First-principles data

Within DFT (r2SCAN), AgAu3C8K4 (space group #69) is found to have an electron effective mass of 0.30 m_0.